Simulation summary

tetragonal W2IrPt [P4/mmm, no. 123], (110) face, 7.7-Å-thick slab by r2SCAN+rVV10+SOC → DOS within ~0.2 eV of EF 0.651 states/eV per atom
BaZn2Al5 [Immm], (100) surface, 4.2 Å film by DFT (PBEsol) (remark: doubtful) → DOS within ~0.2 eV of EF 0.572 states/eV per atom
tetragonal VAu3 [P4/nmm, no. 129] by DFT (PBEsol) → DOS within ~0.2 eV of EF 0.722 states/eV per atom
monoclinic Pd5Al2 [C2/c, no. 15], (001) face, 10.7-Å-thick slab by r2SCAN meta-GGA → DOS within ~0.2 eV of EF 0.406 states/eV per atom
rhombohedral Hf2GaN [R3m, no. 160] by HSE06 hybrid DFT → DOS within ~0.2 eV of EF 0.267 states/eV per atom, average Fermi velocity 6.714 10⁵ m/s
Ca3Mg2Al7 [C2/m], (100) surface, 13.8 Å film by DFT-LDA → DOS within ~0.2 eV of EF 0.437 states/eV per atom
cubic MgZrPdCu [F-43m, no. 216], (110) face, 9.1-Å-thick slab by optB88-vdW → DOS within ~0.2 eV of EF 0.793 states/eV per atom
Fe, slab model of the (0001) surface, t ≈ 8 Å, outermost Fe atoms replaced with In by MS0 → DOS within ~0.2 eV of EF 0.560 states/eV per atom, spin polarization ratio near the Fermi energy 10.31 %, largest local spin magnetic moment μ_spin 2.111 μB
TiNi2Al5 [I4/mmm], (100) surface, 3.9 Å film by HSE06 hybrid DFT → DOS within ~0.2 eV of EF 0.593 states/eV per atom
orthorhombic Zr2InN [Cmcm, no. 63] by TASK → DOS within ~0.2 eV of EF 0.504 states/eV per atom
Ni2GaP, slab model of the (010) surface, film thickness ~8 Å, plane indexed on the ordered lattice, Sb replacing the outermost P atoms by r2SCAN meta-GGA → DOS within ~0.2 eV of EF 0.394 states/eV per atom
cubic V3Mo [Fm-3m, no. 225], (110) face, 6.4-Å-thick slab by WC → DOS within ~0.2 eV of EF 1.424 states/eV per atom
Y2Pt6Al [C2/m], (001) surface, 6.0 Å film by r2SCAN meta-GGA → DOS within ~0.2 eV of EF 0.551 states/eV per atom
orthorhombic LaTe2S [Cmcm, no. 63] by r2SCAN+D4 → DOS within ~0.2 eV of EF 0.156 states/eV per atom
orthorhombic KGa [Pnma, no. 62], (001) face, 12.7-Å-thick slab by DFT (PBEsol) (remark: doubtful) → DOS within ~0.2 eV of EF 0.537 states/eV per atom
rutile RuO2 by DFT (PBEsol) → DOS within ~0.2 eV of EF 0.590 states/eV per atom